DFT results

r²SCAN run on Dy5Ge3C (P63/mcm) finished: perceptual lightness L* = 72, CIELAB a* = -6, CIELAB b* = 1, colour coordinate C* (CIELAB) = 6
r²SCAN run on CHfNbSn (P6_3mc) finished: perceptual lightness L* = 74, CIELAB a* = 0.00, CIELAB b* = 2, colour coordinate C* (CIELAB) = 2
r²SCAN run on BiP5 (P2_1/m) finished: perceptual lightness L* = 76, CIELAB a* = 1, CIELAB b* = 2, colour coordinate C* (CIELAB) = 2
r²SCAN run on Al6Ga2Ni (Immm) finished: perceptual lightness L* = 83, CIELAB a* = -4, CIELAB b* = -9, colour coordinate C* (CIELAB) = 9
r²SCAN run on AlSnZr6 (P-6m2) finished: perceptual lightness L* = 79, CIELAB a* = 0.00, CIELAB b* = 0.00, colour coordinate C* (CIELAB) = 0.00
r²SCAN run on Sr2AgGa4Sn3 (P-4m2) finished: perceptual lightness L* = 81, CIELAB a* = 2, CIELAB b* = 1, colour coordinate C* (CIELAB) = 2
r²SCAN+rVV10 run on InTe2Zr (P-3m1) finished: perceptual lightness L* = 64, CIELAB a* = 12, CIELAB b* = 1, colour coordinate C* (CIELAB) = 12
r²SCAN run on AgInTi4 (Cmmm) finished: perceptual lightness L* = 81, CIELAB a* = -2, CIELAB b* = 4, colour coordinate C* (CIELAB) = 5
r²SCAN run on InPd2Sr2 (C2/c) finished: perceptual lightness L* = 81, CIELAB a* = 0.00, CIELAB b* = 10, colour coordinate C* (CIELAB) = 10
r²SCAN+rVV10 run on AuLa5S4 (C2/m) finished: perceptual lightness L* = 63, CIELAB a* = 20, CIELAB b* = 27, colour coordinate C* (CIELAB) = 33
r²SCAN run on Ir2TiY (Fm-3m) finished: perceptual lightness L* = 73, CIELAB a* = 8, CIELAB b* = 4, colour coordinate C* (CIELAB) = 9
r²SCAN run on AsSc4Se4 (I4/m) finished: perceptual lightness L* = 65, CIELAB a* = -7, CIELAB b* = 4, colour coordinate C* (CIELAB) = 8